* TiAlN2 (space group I41/amd), In on Al's site, an ordered alloy: PBEsol on r2SCAN geometries (remark: not checked against measurements) solution energy (against bulk In and bulk Al) 4.66 eV
* one Ti interstitial in organosilicate glass (SiCOH) with one CH3 per Si, q = +2, midgap Fermi level, mean over the most stable site in each supercell: r2SCAN meta-GGA (remark: not checked against measurements; the glass is a bond-switching model) solution energy (against bulk Ti) 2.41 eV, solution energy (against a free Ti atom) -2.23 eV
* IrO2 (space group P42/mnm), V on Ir's site, rich limits set by the pure elements or spontaneous vacancies, ignoring other compounds: r2SCAN meta-GGA (remark: not checked against measurements) solution energy (Ir-rich, V from bulk V) -5.02 eV, solution energy (O-rich, V from bulk V) -7.87 eV
* single In impurity atom in densified SiO<sub>2</sub> glass, q = +1, midgap Fermi level, mean over the most stable site in each supercell: r2SCAN meta-GGA (remark: not checked against measurements; the glass is a bond-switching model) solution energy (against bulk In) 0.53 eV, solution energy (against a free In atom) -1.87 eV
* orthorhombic molybdenum mononitride (MoN) (space group Pnma), point defect K<sub>Mo</sub>, Δμ<sub>i</sub> ≤ 0 and vacancy E<sub>f</sub> ≥ 0 as the only bounds on the rich limits, no limits from other compounds: PBEsol on r2SCAN geometries (remark: not checked against measurements; the perfect host can distort, which makes this less sure) solution energy (Mo-rich, K from bulk K) 4.24 eV, solution energy (N-rich, K from bulk K) 3.17 eV
* extra iridium atom in a borosilicate glass with four B to 15 Si atoms, q = +1, midgap Fermi level, mean over the most stable site in each supercell: PBEsol on r2SCAN geometries (remark: not checked against measurements; the glass is a bond-switching model) solution energy (against bulk Ir) 6.05 eV, solution energy (against a free Ir atom) -2.33 eV
* cubic nickel disilicide (NiSi<sub>2</sub>) (space group Fm-3m), point defect Hf<sub>Ni</sub>, Δμ<sub>i</sub> ≤ 0 and vacancy E<sub>f</sub> ≥ 0 as the only bounds on the rich limits, no limits from other compounds: RPBE on r2SCAN geometries (remark: not checked against measurements) solution energy (Ni-rich, Hf from bulk Hf) 2.98 eV, solution energy (Si-rich, Hf from bulk Hf) 2.04 eV
* Au atom dissolved interstitially in amorphous Al<sub>2</sub>O<sub>3</sub>, q = +1, midgap Fermi level, mean over the most stable site in each supercell: DD-PBE0 on r2SCAN geometries (remark: not checked against measurements; a learned potential made the glass) solution energy (against a free Au atom) -0.64 eV
* hexagonal palladium silicide (Pd<sub>2</sub>Si) (space group P-62m), point defect Ir<sub>Pd</sub>, most favorable crystallographically distinct site: r2SCAN meta-GGA (remark: not checked against measurements) solution energy (against bulk Ir and bulk Pd) 0.20 eV
* TiB2 (space group P6/mmm), Rh on Ti's site, rich limits set by the pure elements or spontaneous vacancies, ignoring other compounds: optB86b-vdW on r2SCAN geometries (remark: not checked against measurements; may not be converged with the cell's size) solution energy (Ti-rich, Rh from bulk Rh) 4.51 eV, solution energy (B-rich, Rh from bulk Rh) 1.22 eV
* Ni atom dissolved interstitially in amorphous GeSe, q = +2, midgap Fermi level, mean over the most stable site in each supercell: PBEsol on r2SCAN geometries (remark: not checked against measurements; a learned potential made the glass) solution energy (against bulk Ni) -0.16 eV, solution energy (against a free Ni atom) -5.62 eV
* TiN (space group Fm-3m), Sb on Ti's site: optB86b-vdW on r2SCAN geometries (remark: not checked against measurements) solution energy (against bulk Sb and bulk Ti) 8.16 eV
* hexagonal Ti<sub>2</sub>AlC (space group P6<sub>3</sub>/mmc), one He atom captured by the C monovacancy, He adjacent to 3 Ti, incl. C vacancy formation, μ_He from He(g), μ_C from pure C: PBEsol on rescaled r2SCAN geometries (remark: not checked against measurements) solution energy (without zero-point energy) 5.23 eV, solution energy (with zero-point energy from r2SCAN) 5.31 eV
* trigonal Ni<sub>2</sub>Al<sub>3</sub> (space group P-3m1), point defect Ar<sub>i</sub>, most stable site, Ar next to 4 Al and 1 Ni, host Al/Ni displaced off the lattice sites, Ar taken from Ar gas: PBEsol on rescaled r2SCAN geometries (remark: not checked against measurements) solution energy (without zero-point energy) 6.21 eV, solution energy (with zero-point energy from r2SCAN) 6.25 eV
* trigonal ditantalum nitride (Ta<sub>2</sub>N) (space group P-31m), point defect Ca<sub>Ta</sub>: PBEsol on r2SCAN geometries (remark: not checked against measurements) solution energy (against bulk Ca and bulk Ta) 1.47 eV
* orthorhombic iridium monosilicide (IrSi) (space group Pnma), point defect K<sub>Ir</sub>: r2SCAN meta-GGA (remark: not checked against measurements) solution energy (against bulk K and bulk Ir) 5.56 eV
* TaC (space group Fm-3m), Sb on C's site: optB86b-vdW on r2SCAN geometries (remark: not checked against measurements; may not be converged with the cell's size) solution energy (against bulk Sb and diamond) 8.22 eV
* Zn atom dissolved interstitially in amorphous Hf<sub>41</sub>Si<sub>11</sub>N<sub>48</sub>, relaxation started from the biggest holes in the network, averaged over sites: r2SCAN meta-GGA (remark: not checked against measurements; a learned potential made the glass) solution energy (against bulk Zn) 0.81 eV
* orthorhombic zirconium disilicide (ZrSi<sub>2</sub>) (space group Cmcm), point defect Cu<sub>i</sub>: r2SCAN meta-GGA (remark: not checked against measurements) solution energy (against bulk Cu) 0.58 eV
* orthorhombic titanium disilicide (TiSi<sub>2</sub>) (space group Cmcm), point defect Ag<sub>Ti</sub>: optB86b-vdW on r2SCAN geometries (remark: not checked against measurements) solution energy (against bulk Ag and bulk Ti) 4.43 eV
* cubic trimolybdenum silicide (Mo<sub>3</sub>Si) (space group Pm-3n), point defect Ir<sub>i</sub>: r2SCAN meta-GGA (remark: not checked against measurements) solution energy (against bulk Ir) 5.78 eV
* La<sub>2</sub>Si<sub>2</sub>O<sub>7</sub> in non-crystalline form, one triplet O2 molecule, site of lowest insertion energy in one supercell, nearest atom of the unperturbed glass 2.67 Å from its center, tightest contact O–O 2.65 Å: r2SCAN on r2SCAN+rVV10 geometries (remark: not checked against measurements; a learned potential made the glass; the search can miss sites where the gas takes an electron or reacts) solution energy (from the free gas, negative if bound) 0.17 eV
* cubic zirconium nitride (ZrN) (space group Fm-3m), point defect Pd<sub>Zr</sub>: optB86b-vdW on r2SCAN geometries (remark: not checked against measurements) solution energy (against bulk Pd and bulk Zr) 4.61 eV
* a-C:H (36% H) containing one added W atom, total cell charge 0, mean over cells of the lowest-energy site: r2SCAN+rVV10 on r2SCAN geometries (remark: not checked against measurements; the glass is a bond-switching model; the glass settled further in some cells; an electronic state is unsure) solution energy (against bulk W) 2.96 eV, solution energy (against a free W atom) -5.39 eV
* Nb2N (space group P-31m), In on N's site, the lowest of the inequivalent sites, rich limits set by the pure elements or spontaneous vacancies, ignoring other compounds: PBEsol on r2SCAN geometries (remark: not checked against measurements) solution energy (Nb-rich, In from bulk In) 6.49 eV, solution energy (N-rich, In from bulk In) 9.71 eV
* Ir atom dissolved interstitially in amorphous La<sub>2</sub>Hf<sub>2</sub>O<sub>7</sub>, total cell charge 0, mean over cells of the lowest-energy site: r2SCAN+rVV10 on r2SCAN geometries (remark: not checked against measurements; a learned potential made the glass) solution energy (against bulk Ir) 3.02 eV, solution energy (against a free Ir atom) -4.56 eV
* W atom dissolved interstitially in amorphous Al<sub>3</sub>O<sub>3</sub>N, q = +4, midgap Fermi level, mean over the most stable site in each supercell: r2SCAN+rVV10 on r2SCAN geometries (remark: not checked against measurements; a learned potential made the glass) solution energy (against bulk W) 4.55 eV, solution energy (against a free W atom) -3.81 eV
* cubic trinickel silicide (Ni<sub>3</sub>Si) (space group Pm-3m), one He atom captured by the Si monovacancy, He adjacent to 12 Ni, incl. Si vacancy formation, μ_He from He(g), μ_Si from pure Si: r2SCAN+rVV10 on rescaled r2SCAN geometries (remark: not checked against measurements) solution energy (without zero-point energy) 5.47 eV, solution energy (with zero-point energy from r2SCAN) 5.55 eV
* cubic tungsten (W) (space group Pm-3n), bound vacancy–carbon pair, the lowest of the inequivalent W sites, C next to 6 W, including the vacancy's formation, C taken from diamond: RPBE on rescaled r2SCAN geometries (remark: not checked against measurements) solution energy (without zero-point energy) 3.59 eV
* interstitial Bi atom in amorphous hydrogenated silicon nitride, a-SiN:H, containing 20 at.% H, q = +2, midgap Fermi level, mean over the most stable site in each supercell: DD-PBE0 on r2SCAN geometries (remark: not checked against measurements; the glass is a bond-switching model; the guest binds to a flaw of the glass in some cells) solution energy (against a free Bi atom) 1.29 eV
* cubic rhodium aluminide (RhAl) (space group Pm-3m), point defect Li<sub>Rh</sub>: RPBE on r2SCAN geometries (remark: not checked against measurements) solution energy (against bulk Li and bulk Rh) 1.61 eV
* isolated Ge atom dissolved in a-SiOC (9% C, no H), total cell charge 0, mean over cells of the lowest-energy site: HSE06 on r2SCAN geometries (remark: not checked against measurements; the glass is a bond-switching model) solution energy (against a free Ge atom) -2.18 eV